{"formula": "La2 O5 Os1", "sg": "#87", "xc": "r2SCAN", "mean Bader basin volume (La) [Å³]": 18.4, "mean Bader basin volume (Os) [Å³]": 13.7, "mean Bader basin volume (O) [Å³]": 14.1}
{"formula": "B6 Ho2 Re1", "sg": "#55", "xc": "r2SCAN", "mean Bader basin volume (Ho) [Å³]": 13.2, "mean Bader basin volume (Re) [Å³]": 15.3, "mean Bader basin volume (B) [Å³]": 9.1}
{"formula": "Cu1 Pd6 W1", "sg": "#123", "xc": "r2SCAN", "mean Bader basin volume (W) [Å³]": 13.6, "mean Bader basin volume (Pd) [Å³]": 15.1, "mean Bader basin volume (Cu) [Å³]": 11.8}
{"formula": "Nb2Ru2SbAs", "sg": "Pm", "xc": "r2SCAN", "mean Bader basin volume (Nb) [Å³]": 15.0, "mean Bader basin volume (Ru) [Å³]": 19.1, "mean Bader basin volume (Sb) [Å³]": 22.5, "mean Bader basin volume (As) [Å³]": 20.1}
{"formula": "Co4 Ga3 Zr1", "sg": "#166", "xc": "r2SCAN", "mean Bader basin volume (Zr) [Å³]": 12.3, "mean Bader basin volume (Co) [Å³]": 13.1, "mean Bader basin volume (Ga) [Å³]": 12.7}
{"formula": "Au1 Cd1 Na1 Te2", "sg": "#49", "xc": "r2SCAN+rVV10", "mean Bader basin volume (Na) [Å³]": 9.7, "mean Bader basin volume (Cd) [Å³]": 23.3, "mean Bader basin volume (Au) [Å³]": 33.7, "mean Bader basin volume (Te) [Å³]": 40.7}
{"formula": "Au4 Ba1 Sn1", "sg": "#63", "xc": "r2SCAN", "mean Bader basin volume (Ba) [Å³]": 26.8, "mean Bader basin volume (Au) [Å³]": 27.0, "mean Bader basin volume (Sn) [Å³]": 18.1}
{"formula": "Pd1 Ru1 W1", "sg": "#63", "xc": "r2SCAN", "mean Bader basin volume (W) [Å³]": 14.0, "mean Bader basin volume (Ru) [Å³]": 14.9, "mean Bader basin volume (Pd) [Å³]": 15.1}
{"formula": "Bi1 La3 Na4 S8", "sg": "#166", "xc": "r2SCAN+rVV10", "mean Bader basin volume (Na) [Å³]": 9.6, "mean Bader basin volume (La) [Å³]": 20.9, "mean Bader basin volume (Bi) [Å³]": 22.1, "mean Bader basin volume (S) [Å³]": 34.0}
{"formula": "Li5 O6 Os1", "sg": "#12", "xc": "r2SCAN", "mean Bader basin volume (Li) [Å³]": 2.8, "mean Bader basin volume (Os) [Å³]": 9.2, "mean Bader basin volume (O) [Å³]": 13.2}
{"formula": "Cl5 N2 Sr4", "sg": "#71", "xc": "r2SCAN+rVV10", "mean Bader basin volume (Sr) [Å³]": 18.1, "mean Bader basin volume (N) [Å³]": 16.0, "mean Bader basin volume (Cl) [Å³]": 32.3}
{"formula": "C2H7AsO2", "sg": "C2/c", "xc": "r2SCAN+rVV10", "mean Bader basin volume (C) [Å³]": 12.9, "mean Bader basin volume (H) [Å³]": 5.5, "mean Bader basin volume (As) [Å³]": 10.3, "mean Bader basin volume (O) [Å³]": 17.7}
{"formula": "Au1 Hf1 Ni1", "sg": "#63", "xc": "r2SCAN", "mean Bader basin volume (Hf) [Å³]": 12.9, "mean Bader basin volume (Ni) [Å³]": 15.2, "mean Bader basin volume (Au) [Å³]": 20.8}
{"formula": "In1 N1 O1 Zn1", "sg": "#26", "xc": "r2SCAN", "mean Bader basin volume (Zn) [Å³]": 11.3, "mean Bader basin volume (In) [Å³]": 15.0, "mean Bader basin volume (O) [Å³]": 14.1, "mean Bader basin volume (N) [Å³]": 14.8}
{"formula": "Mg1 Ti2 Zr3", "sg": "#123", "xc": "r2SCAN", "mean Bader basin volume (Mg) [Å³]": 12.1, "mean Bader basin volume (Zr) [Å³]": 27.1, "mean Bader basin volume (Ti) [Å³]": 17.1}
{"formula": "Ca3 Cl10 Cs4", "sg": "#139", "xc": "r2SCAN+rVV10", "mean Bader basin volume (Cs) [Å³]": 39.1, "mean Bader basin volume (Ca) [Å³]": 12.6, "mean Bader basin volume (Cl) [Å³]": 34.6}
{"formula": "Co2AsTe", "sg": "P-6m2", "xc": "r2SCAN", "mean Bader basin volume (Co) [Å³]": 11.6, "mean Bader basin volume (As) [Å³]": 19.2, "mean Bader basin volume (Te) [Å³]": 23.7}
{"formula": "Cu4 Ni4 Zn1", "sg": "#139", "xc": "r2SCAN", "mean Bader basin volume (Ni) [Å³]": 11.1, "mean Bader basin volume (Cu) [Å³]": 11.1, "mean Bader basin volume (Zn) [Å³]": 11.0}
{"formula": "C7H14N4O3", "sg": "#2", "xc": "r2SCAN+rVV10", "mean Bader basin volume (C) [Å³]": 7.7, "mean Bader basin volume (H) [Å³]": 4.3, "mean Bader basin volume (O) [Å³]": 17.1, "mean Bader basin volume (N) [Å³]": 15.2}
{"formula": "Ag3 Fe1 Pd12", "sg": "#123", "xc": "r2SCAN", "mean Bader basin volume (Fe) [Å³]": 10.6, "mean Bader basin volume (Pd) [Å³]": 15.6, "mean Bader basin volume (Ag) [Å³]": 14.9}
{"formula": "K2 Sc2 Te6 U1", "sg": "#12", "xc": "r2SCAN+rVV10", "mean Bader basin volume (K) [Å³]": 22.9, "mean Bader basin volume (Sc) [Å³]": 12.0, "mean Bader basin volume (U) [Å³]": 22.6, "mean Bader basin volume (Te) [Å³]": 48.6}
{"formula": "Pd5 Sb1 Se1", "sg": "#123", "xc": "r2SCAN", "mean Bader basin volume (Pd) [Å³]": 16.7, "mean Bader basin volume (Sb) [Å³]": 17.7, "mean Bader basin volume (Se) [Å³]": 16.8}
{"formula": "B3 Ni1 Rh3", "sg": "#148", "xc": "r2SCAN", "mean Bader basin volume (Ni) [Å³]": 9.6, "mean Bader basin volume (Rh) [Å³]": 14.2, "mean Bader basin volume (B) [Å³]": 6.7}
{"formula": "As2 P3 Sc6 Se1", "sg": "#12", "xc": "r2SCAN", "mean Bader basin volume (Sc) [Å³]": 10.8, "mean Bader basin volume (As) [Å³]": 29.4, "mean Bader basin volume (P) [Å³]": 27.7, "mean Bader basin volume (Se) [Å³]": 28.5}
{"formula": "Au2 Ga2 Hf1 Zr1", "sg": "#187", "xc": "r2SCAN", "mean Bader basin volume (Hf) [Å³]": 14.1, "mean Bader basin volume (Zr) [Å³]": 15.1, "mean Bader basin volume (Au) [Å³]": 24.1, "mean Bader basin volume (Ga) [Å³]": 16.3}
{"formula": "Ag2 Ba1 Ge1 Sn1", "sg": "#107", "xc": "r2SCAN", "mean Bader basin volume (Ba) [Å³]": 27.0, "mean Bader basin volume (Ag) [Å³]": 22.9, "mean Bader basin volume (Sn) [Å³]": 27.9, "mean Bader basin volume (Ge) [Å³]": 24.1}
{"formula": "ScPd2Si2", "sg": "Cmc21", "xc": "r2SCAN", "mean Bader basin volume (Sc) [Å³]": 11.7, "mean Bader basin volume (Pd) [Å³]": 19.0, "mean Bader basin volume (Si) [Å³]": 15.1}
{"formula": "Ir3InGa2", "sg": "P4/mmm", "xc": "r2SCAN", "mean Bader basin volume (Ir) [Å³]": 18.5, "mean Bader basin volume (In) [Å³]": 14.2, "mean Bader basin volume (Ga) [Å³]": 9.6}
{"formula": "Rh2 Se2 Y7", "sg": "#44", "xc": "r2SCAN", "mean Bader basin volume (Y) [Å³]": 19.6, "mean Bader basin volume (Rh) [Å³]": 37.5, "mean Bader basin volume (Se) [Å³]": 32.4}
{"formula": "Au1 Rh2 Ta1", "sg": "#59", "xc": "r2SCAN", "mean Bader basin volume (Ta) [Å³]": 12.6, "mean Bader basin volume (Rh) [Å³]": 15.6, "mean Bader basin volume (Au) [Å³]": 17.4}
{"formula": "Au1 N1 Sc4 Si1", "sg": "#63", "xc": "r2SCAN", "mean Bader basin volume (Sc) [Å³]": 11.3, "mean Bader basin volume (Au) [Å³]": 35.7, "mean Bader basin volume (Si) [Å³]": 33.8, "mean Bader basin volume (N) [Å³]": 13.5}
{"formula": "C2 Cl10 K1 La5", "sg": "#14", "xc": "r2SCAN+rVV10", "mean Bader basin volume (K) [Å³]": 20.7, "mean Bader basin volume (La) [Å³]": 21.5, "mean Bader basin volume (C) [Å³]": 15.5, "mean Bader basin volume (Cl) [Å³]": 31.1}